Simulation summary

## Y7Au2Te2 (Imm2), Ag substituting for Au, 1 in 6
PET-MAD-S 1.6 (machine-learned potential) results
substitution energy E_sub: 1.42 eV

## Zr3Pt5 (P4/mmm, No. 123), Sc_Zr (14-fold site), 1 out of 12
DFT-r2SCAN results
remark: doubtful
substitution energy E_sub: -0.12 eV